InGaZnO<sub>4</sub> (amorphous, low density, 4.75 g/cm³), Zn atom (bonded to 4 O; 3.38 Å from the defect) at an O vacancy holding one H (charge -1; as H on metal; the missing O was bonded to 1 In, 2 Ga and 1 Zn; nearest metals Ga at 1.9 Å, Ga at 2.2 Å, In at 2.3 Å, Ga at 2.9 Å and Zn at 3.0 Å); r2SCAN (remark: not checked against measurements; a learned potential made the glass; metals trap two of the electrons, and in HSE06 such forms are almost never as stable as charge +1; without the cell's charged background, about 0.2 eV higher per unit of positive charge; with the core hole its sign may differ); initial-state contribution to the Zn 1s binding energy shift from the average over Zn atoms in the defect-free film: -0.27 eV; change in the atom's initial-state Zn 1s binding energy on introducing the defect: -0.09 eV
SiO<sub>2</sub> in a low-density amorphous state, one HF molecule, at the minimum-energy site of one simulation cell, centre 2.7 Å from the closest atom of the guest-free glass, closest contact H···O = 1.76 Å; rev-vdW-DF2 on r²SCAN+rVV10 geometries (remark: not checked against measurements; the glass is a bond-switching model); gas insertion energy E<sub>ins</sub> (w.r.t. the free gas, negative for binding): -0.42 eV